With r2SCAN+rVV10, we obtain for the etch step (*Si)2(*SiI)SiI + NH3(g) → (*Si)2(*SiI)Si(NH2) + HI(g) (NH3 replacing I) on I-terminated Si(100)-(2×1) (one I per dimer atom) (simulation box with 1.18 nm² in-plane area) (remark: this method missed its lab check on barriers; a higher saddle may lie on the way; includes the strain of a crowded layer) an activation barrier (from the adsorbed state) of 0.65 eV, a transition-state energy (relative to the separated reactants) of 0.51 eV and a reverse barrier (from an intermediate) of 0.81 eV. With RPBE//r2SCAN+rVV10, we obtain for the etch step (*Ge)(*GeH)2Ge(OCH3) + H2O(g) → (*Ge)(*GeH)Ge(OCH3)(OH) + *GeH2 (H2O breaking the Ge-Ge chain bond) on Ge(110) surface with each topmost Ge atom bonded to one H atom (simulation box with 1.36 nm² in-plane area) (remark: r2SCAN+rVV10 missed its lab check on barriers) an activation barrier (from the adsorbed state) of 2.41 eV, a transition-state energy (relative to the separated reactants) of 2.46 eV, a reverse barrier of 0.78 eV and an overall barrier (largest rise from any state to a later one) of 2.46 eV. With HSE06-D3(BJ)//r2SCAN+rVV10, we obtain for the reaction Ge-O-H* + ZrCl4 → Ge-O-ZrCl3* + HCl (next cycle's ligand exchange; following O-H* + GeCl4 → O-GeCl3* + HCl and then O-GeCl3* + H2O → O-GeCl2(OH)* + HCl and then O-GeCl2(OH)* + H2O → O-GeCl(OH)2* + HCl and then O-GeCl(OH)2* + H2O → O-Ge(OH)3* + HCl; the grafted Ge is bonded to one O of the surface) on α-cristobalite SiO2(101) surface with 4.9 single silanol groups/nm² (simulation box cross-sectional area: 1.63 nm2) (remark: r2SCAN+rVV10 missed its lab check on barriers; a lower path may exist) an activation barrier (from the adsorbed state) of 1.05 eV, a transition-state energy (relative to the separated reactants) of -0.54 eV, a reverse barrier (from the adsorbed products) of 0.27 eV and an overall barrier (largest rise from any state to a later one, desorption included) of 1.23 eV.